Ca2MnAl2Si3O13 (space group P21/m) was studied in r2SCAN+U, where its effective density of states in the valence band at room temperature equals 1.7e+21 cm^-3, its VB1–VB2 splitting in the spin channel of the VBM equals 0.00 eV and its energy distance to the opposite-spin VBM equals 0.01 eV.
Within r2SCAN+U, Mn5FeP6O24 (space group P1) is found to have an effective density of states in the valence band at room temperature of 2.3e+20 cm^-3, a VB1–VB2 splitting in the spin channel of the VBM of 0.19 eV and an energy distance to the opposite-spin VBM of 0.27 eV.
Within r2SCAN+U, W2SrO6 (space group C2/m) is found to have an effective density of states in the valence band at room temperature of 3.1e+20 cm^-3, a VB1–VB2 splitting in the spin channel of the VBM of 0.15 eV and an energy distance to the opposite-spin VBM of 2.33 eV.
Within r2SCAN+rVV10, SnPuCsTe3 (space group P21/m) is found to have an effective density of states in the valence band at room temperature of 7.8e+19 cm^-3, a VB1–VB2 splitting in the spin channel of the VBM of 0.02 eV and an energy distance to the opposite-spin VBM of 0.26 eV.
V3O4F2 (space group Pmn21) was studied in r2SCAN+U, where its effective density of states in the valence band at room temperature equals 1.4e+20 cm^-3, its VB1–VB2 splitting in the spin channel of the VBM equals 0.00 eV and its energy distance to the opposite-spin VBM equals 2.36 eV.
Within r2SCAN+U, SmCrO4 (samarium chromate(V)) (space group I4122) is found to have an effective density of states in the valence band at room temperature of 8.7e+20 cm^-3, a VB1–VB2 splitting in the spin channel of the VBM of 0.00 eV and an energy distance to the opposite-spin VBM of 2.15 eV.
V2NaO4 (space group C2/c) was studied in r2SCAN+U, where its effective density of states in the valence band at room temperature equals 5.6e+19 cm^-3, its VB1–VB2 splitting in the spin channel of the VBM equals 0.38 eV and its energy distance to the opposite-spin VBM equals 2.38 eV.
PuIn2NaI6 (space group R3) was studied in r2SCAN+rVV10, where its effective density of states in the valence band at room temperature equals 2e+20 cm^-3, its VB1–VB2 splitting in the spin channel of the VBM equals 0.02 eV and its energy distance to the opposite-spin VBM equals 0.21 eV.
Within r2SCAN+U, UGaCsBr6 (space group P-31c) is found to have an effective density of states in the valence band at room temperature of 1.5e+20 cm^-3, a VB1–VB2 splitting in the spin channel of the VBM of 0.00 eV and an energy distance to the opposite-spin VBM of 0.26 eV.
Within r2SCAN+U, CrMn3P6Te2O24 (space group P1) is found to have an effective density of states in the valence band at room temperature of 4.9e+20 cm^-3, a VB1–VB2 splitting in the spin channel of the VBM of 0.66 eV and an energy distance to the opposite-spin VBM of 0.28 eV.
Within r2SCAN+U, CrF2 (space group P21/c) is found to have an effective density of states in the valence band at room temperature of 5.7e+20 cm^-3 and a VB1–VB2 splitting in the spin channel of the VBM of 0.00 eV.
Lu3Gd5O12 (space group I212121) was studied in DFT (r2SCAN), where its effective density of states in the valence band at room temperature equals 2.5e+20 cm^-3, its VB1–VB2 splitting in the spin channel of the VBM equals 0.00 eV and its energy distance to the opposite-spin VBM equals 0.09 eV.
V2PaYO8 (space group I-4m2) was studied in DFT (r2SCAN), where its effective density of states in the valence band at room temperature equals 3.5e+20 cm^-3 and its VB1–VB2 splitting in the spin channel of the VBM equals 0.11 eV.
Within DFT (r2SCAN), KEu(NH2)4 (space group C2/c) is found to have an effective density of states in the valence band at room temperature of 3.2e+20 cm^-3, a VB1–VB2 splitting in the spin channel of the VBM of 0.00 eV and an energy distance to the opposite-spin VBM of 0.49 eV.
Within DFT (r2SCAN), WMgEu2O6 (space group I4/m) is found to have an effective density of states in the valence band at room temperature of 3.2e+21 cm^-3 and a VB1–VB2 splitting in the spin channel of the VBM of 0.00 eV.
Ta2Zn2CuO8 (space group C2/c) was studied in DFT (r2SCAN), where its effective density of states in the valence band at room temperature equals 3.7e+20 cm^-3, its VB1–VB2 splitting in the spin channel of the VBM equals 0.09 eV and its energy distance to the opposite-spin VBM equals 0.50 eV.